Computed values

With r2SCAN meta-GGA, we obtain for an orthorhombic Sr₂Cu₂Zn(100) slab (Immm) (6.3 Å thin film) an electronic density of states near the Fermi level (within about 0.2 eV) of 0.635 states/eV per atom.